Calculated properties

Ga on Ge's site next to In on Ge's site in diamond-cubic Ge (Fd-3m) (net spin 0 μB at charge 0 and 1 μB at charge -1) was studied in DFT-HSE06 (remark: the pair isn't bound at some charges; from an extrapolated curve; such values missed their lab check), where its E(q = 0, R$_{eq}$ of q = -1) − E(q = 0, R$_{eq}$ of q = 0) equals 0.11 eV and its Huang–Rhys factor S for relaxation in charge state 0 from the geometry of charge state -1 equals 8.0. Within DFT-r2SCAN, an ordered alloy with Ru on 1 of 16 W sites in W (Im$\bar{3}$m) (neutral W$_{15}$Ru supercell, space group Pm-3m, uniaxial tension along [100], transverse stresses relaxed) (remark: not checked against measurements; earlier instabilities weren't tested) is found to have an ideal tensile strength (first maximum of the true stress) of 28.5 GPa, an engineering tensile strain at peak stress of 13.4 % and a change in ideal tensile strength relative to the pure host of -11.9 %. the F-43m BP host with selenium incorporated at 1.56% of the phosphorus lattice positions (6.7×10²⁰ cm⁻³) (periodically doped with neutral impurities, r2SCAN cell parameters from before doping, excluding SOC) was studied in DFT-r2SCAN (remark: not checked against measurements), where its Fermi level position above the CBM equals 0.187 eV. The band of the Si-H stretch of SiH bonded to two Ge and Si (one mode per cell) at the reacting site before the step H* + H* → H2(g) (at neighbouring atoms of two dimers in one row (Si-H and Si-H)) on otherwise clean Si0.25Ge0.75(001)-2×1 (cell area 2.5 nm²) was studied in r²SCAN+rVV10 (remark: not checked against measurements), where its infrared intensity per cell for polarization perpendicular to the surface equals 16 km/mol. Os diffusion by exchange with a vacancy in Ni$_{3}$Si (Pm$\bar{3}$m) (substitutional on the Ni site, paired with a Ni vacancy, chemical potentials limited by the elemental phases or spontaneous vacancy formation, competing compounds neglected) was studied in PBEsol on r²SCAN geometries (remark: the same calculation in r2SCAN missed its lab check; diffusion in real samples may be far faster), where its Q with thermal equilibrium vacancies (Ni-rich limit) equals 2.89 eV and its Q with thermal equilibrium vacancies (Si-rich limit) equals 2.19 eV. The reaction Nb-O + H2S → Nb-SH + H-O of one molecule with one Nb-O bond in non-crystalline Nb$_{2}$O$_{5}$ (for one representative 2.01 Å Nb–O bond, attacked Nb coordinated by 5 O, leaving O by 2 Nb, Nb–O–Nb angle 141°) was studied in r²SCAN+rVV10 (remark: a learned potential made the glass; other bonds change too), where its zero-point contribution to the precursor-state energy (referenced to the gas-phase molecule and pristine glass) equals 0.11 eV. Within r²SCAN+rVV10, the band of the rock of CH3 bonded to C (mixed with the bend of CH bonded to two C and N; C-C stretch of CH3 bonded to C; the 2nd highest in wavenumber of 8 such; 4 modes per cell) at the reacting site after the step SiH3(NiPr2) → SiH3* + NiPr2* on Mo(110) with no preadsorbed species (cell area 1.1 nm²) (remark: the product may have lower forms) is found to have an assigned motion's contribution to the vibrational band of 53 %. Within DFT-HSE06, Sc migration by the vacancy mechanism in MgO (Fm-3m) (path: the lowest for long-range travel, on Mg's site, paired with a vacancy of Mg, charge -1) (remark: not checked against measurements) is found to have an activation energy for migration of 2.98 eV, an activation volume for migration (positive when the barrier increases with pressure) of 3.9 Å³, a dE_m/dε for in-plane biaxial strain, (001) plane (ε > 0 in tension, min. over orientations) of -158 meV/%, a dE_m/dε for in-plane biaxial strain, (001) plane (ε > 0 in tension, max. over orientations) of -5 meV/%, a minimum strain derivative of the migration barrier over orientations, uniaxial stress along [110] (tensile strain positive) of -198 meV/% and a largest (most positive) strain coefficient of the migration energy among orientations, under uniaxial tension along [110] of 48 meV/%. the gas-phase abstraction Rh(acac)(cod) + CH3 → Rh(cyclo[CH2CH2CHCHCH2CHCHCH])(acac) + CH4 (acac: acetylacetonate, cod: 1,5-cyclooctadiene) was studied in ωB97X-D3(BJ), where its Rh Hirshfeld charge (first product) equals 0.35 e, its newly formed C–H bond distance in product 2 equals 1.10 Å, its BO_Mayer(C–H) of the new bond in product 2 equals 1.00 and its C Hirshfeld charge (product 2) equals -0.17 e. R-stacked bilayer MoS$_{2}$ sliding from the AbA BcB to the AbA CaC configuration (in-plane lattice strained -4% along both axes, site letters run upward, cations lowercase and anions uppercase) was studied in rev-vdW-DF2 (remark: not checked against measurements; this method probably binds layers somewhat too strongly), where its E$_{b}$ equals 23.09 meV Å⁻², its barrier height along the sliding path equals 13.51 meV per unit cell and its interlayer slip barrier per unit interface area equals 1.691 meV Å⁻². A surface O atom (bonded to H and Si, and to Al of the adsorbate; 0.5 Å below the adsorbate-free surface's top heavy atom) beside the adsorbed product of the step O-H* + O-AlBr2* → (O)2AlBr* + HBr (earlier: AlBr3 monomer binds at O-H and loses Br as HBr) on amorphous SiO2 with 4.1 OH per nm² (coverage 0.69 per nm²) was studied in HSE06 ΔSCF on r²SCAN+rVV10 geometries (remark: its lab check passed, but had no case like this; one small patch, and a learned potential made the glass; the surface is metastable, as it has a lower form; the product may have lower forms), where its O 1s core ionization energy (relative to the vacuum level of the surface with no adsorbate, calibrated using one experimental peak) equals 540.31 eV and its O 1s core-level shift with respect to the substrate line equals 2.14 eV. An O atom (bonded to 1 Ga at 1.97 Å, 1 Zn at 2.09 Å and 2 In at 2.11 to 2.45 Å; 1.2 Å from the defect's centre; 6.8 Å into the amorphous InGaZnO4 from the other interface) at an O vacancy (charge +2; 6.4 Å into the amorphous InGaZnO4 from the interface) in a stack of amorphous InGaZnO$_{4}$ with an amorphous Al$_{2}$O$_{3}$ overlayer was studied in PBEsol ΔSCF on HSE06 geometries (remark: atoms' shifts narrowly missed their lab check; one small model of the interface; includes a wider rearrangement of the stack; atoms move off their sites; the defect has rebonded away from its first site), where its core-level shift (CLS) of O 1s from its mean binding energy inside the pristine (defect-free) amorphous InGaZnO$_{4}$ equals 0.88 eV, its O 1s core-level shift in the initial-state approximation, relative to the average for atoms inside the amorphous InGaZnO$_{4}$ in the absence of the defect equals 1.03 eV and its final-state contribution to the O 1s core-level shift relative to the mean line inside defect-free amorphous InGaZnO$_{4}$ equals -0.15 eV. Within r²SCAN+rVV10, the band of the bend of NH bonded to three Ti (the 3rd highest in wavenumber of 3 such; 11 modes per cell) on TiN(111) terminated by a full monolayer of NH on the next-layer N sites (cell area 0.9 nm²) (remark: not checked against measurements; an idealized termination) is found to have an infrared intensity per cell for polarization perpendicular to the surface of 0.0 km/mol. B in place of Si at the Pnma-NiSi(010)/TaN(0001) coincidence interface, the latter Ta-terminated and WC-type (substituting on the most open Si site, one solute atom per 1.42 nm², matched at 5:19 surface cells, rotated by 7.4°, TaN strained by 3.5% and -3%) was studied in DFT-r2SCAN (remark: not checked against measurements; an idealized interface, with no sites tried inside the TaN), where its energy of the segregated solute minus that of the solute on a substitutional site in bulk NiSi equals -0.14 eV. The band of the antisymmetric C-H stretch of CH2 bonded to C and Ir (one mode per cell) at the reacting site after the step ZnEt2 → ZnEt* + Et* on Ir(111) with no preadsorbed species (cell area 1.0 nm²) was studied in rev-vdW-DF2 (remark: the product may have lower forms), where its average length of the bonds undergoing the stretching vibration equals 1.103 Å. Within PBEsol on HSE06 geometries, Ir$_\text{Si}$ in 3C-SiC (3C polytype, charge 0, spin 1/2, about Cs symmetry, nucleus: Si with 4 C at 1.88 to 1.91 Å, 3.1 Å from the atom with the most spin) (remark: probably depends on the cell's size) is found to have an integrated spin magnetization in the atom's Voronoi volume of 0.007 electrons. An ordered monolayer of the phosphonic acid C12H11O3P (R-PO(OH)2 → RPO3H* + ½ H2, R = biphenyl-4-yl) on bare (110)-oriented tantalum surface (grafting density 5.21 molecules/nm², 2 per simulation cell) was studied in BEEF-vdW on rev-vdW-DF2 geometries (remark: not checked against measurements), where its φ (uncoated substrate) equals 5.01 eV. the reaction SiH2Cl2* → SiHCl2* + H* on Co/Si-terminated CoSi(100) precovered with 13.7 Si per nm² (1.17 nm² cell) was studied in r²SCAN+rVV10//rev-vdW-DF2 (remark: the same calculation in rev-vdW-DF2 missed its lab check on clean surfaces' barriers; the slab's lower magnetic state isn't used), where its reaction barrier measured from the adsorbed reactant equals 0.50 eV, its transition-state energy relative to the separately adsorbed products equals 1.53 eV and its transition-state energy referenced to the vapour-phase reactant equals 0.08 eV. The v$_\text{O}$–Ga$_\text{Zr}$ center in monoclinic ZrO$_{2}$ (P2$_{1}$/c) (charge -2, spin 1/2, on the O site with 3 Zr at a mean 2.09 Å, about C1 symmetry, nucleus: Zr with 7 O at 2.05 to 2.28 Å, 3.38 Å from the atom with the most spin) was studied in r²SCAN on HSE06 geometries (remark: hardly checked against measurements for such a metal; the orbital term is left out, and may be large; the isotropic part lacks core polarization; in a test radical the isotropic part was over 25% off the all-electron value), where its ⁹¹Zr anisotropic hyperfine coupling constant b (A∥ = a + 2b) equals -1.48 MHz. Within DFT-r2SCAN, a Zn atom (with a share of the trapped electrons; neighbours O at 1.98, 2.02 and 2.11 Å; nearest metal In at 2.62 Å; 1.27 Å from the defect) at an O vacancy (charge 0; the missing O was bonded to 2 In and 1 Zn; nearest metals Zn at 1.3 Å, In at 2.1 Å, In at 2.2 Å, Ga at 2.9 Å and Ga at 3.0 Å) in amorphous In-Ga-Zn oxide (In:Ga:Zn = 2:1:3) (remark: not checked against measurements; a learned potential made the glass; with the core hole its sign may differ) is found to have an initial-state contribution to the Zn 1s binding energy shift from the average over Zn atoms in the defect-free film of 1.06 eV and a Zn 1s BE shift (initial state only, same atom, defective minus pristine) of 0.57 eV. Within DD-r²SCAN, Au on Al's site in wurtzite AlN (P63mc) (net spin 2 μB at charge +2 and 3 μB at charge +1) (remark: such barriers missed their lab check, and real ones can be far lower) is found to have a hole capture barrier E$_{b}$ (classical, CCD, initial charge state q = +1) of 0.03 eV and a Marcus hole-capture barrier, q = +1 of 0.05 eV. gaseous Ti(SH)4 (name: tetrakis(sulfanyl)titanium) was studied in G0W0@ωB97X-D3(BJ)//ωB97X-D3(BJ) (remark: not checked against measurements), where its ionisation energy of occupied level 1, counted from the highest, degenerate levels grouped equals 10.0 eV, its ionisation energy of occupied level 2, counted from the highest, degenerate levels grouped equals 10.3 eV, its ionisation energy of occupied level 3, counted from the highest, degenerate levels grouped equals 10.8 eV, its ionisation energy of occupied level 4, counted from the highest, degenerate levels grouped equals 11.1 eV, its ionisation energy of occupied level 5, counted from the highest, degenerate levels grouped equals 11.8 eV and its ionisation energy of occupied level 6, counted from the highest, degenerate levels grouped equals 14.2 eV. Within DFT-PBEsol, polar orthorhombic (space group No. 29) Hf$_{0.5}$Zr$_{0.5}$O$_{2}$ co-substituted with Gd (6.25% of cation sites) and Ge (3.12% of cation sites) plus compensating O-site vacancies (1.56% of O sites) (stress-free, Zr$_{15}$Hf$_{14}$Gd$_{2}$GeO$_{63}$ SQS supercell, one configuration) is found to have an ε$_{r}$^S (static, mean) of 26.2, a low-frequency dielectric constant along [100], the long axis, at constant strain of 22.0, a κ along b (static, fixed strain) of 27.6 and a static dielectric tensor component ε$_{33}$ at fixed strain, with 3 along the polar axis c of 29.0. a Ga vacancy near the interface of a HfO$_{2}$ layer on a GaN(0001) substrate (0.9 Å into the GaN from interface 1 (Ga-face (0001) GaN against HfO$_{2}$), site bonded to 3 N + 1 O) was studied in DFT-HSE06 (remark: one site in one model; the defect moves or rebonds away from this site; includes a wider rearrangement of the stack; not converged with the cell's size; this method missed its lab check; includes rebonding), where its ε$_{vert}$(+3→+2) − E$_{VBM}$(GaN) equals 3.61 eV, its relaxation energy after the vertical transition from charge +3 to +2 equals 1.75 eV, its ε$_{vert}$(+2→+3) − E$_{VBM}$(GaN) equals 0.35 eV, its relaxation energy after the vertical transition from charge +2 to +3 equals 1.51 eV and its mass-weighted atomic displacement on charge capture or emission, ΔQ (+3/+2) equals 10.3 amu^½ Å.